- LiNb2O5 (space group Cmcm, no. 63), compare: mixture: RPBE GGA-RPBE atomic volume 13.11 Å3/atom, formation energy computed using the RPBE functional -2.402 eV atom⁻¹